Calculated properties

strontium silver gold phosphide (Sr₂AgAuP₂) [P6̄m2], point defect P(Au)⁰, 24-site supercell by PBE => density of states within about 0.4 eV of the Fermi level 0.167 states/eV per atom
thortveitite-type O₇P₂Zn₂ by PBE => lattice constant a 6.675 Å, lattice constant b 8.390 Å, lattice constant c 4.568 Å, density 4.100 g/cm³, mean distance to the nearest neighbour 1.633 Å, β of the conventional cell 105.2 ° [lab value: O7P2Zn2 (α, C2/c): density = 4.13 g/cm³ (single crystal, X-ray density, X-ray diffraction)]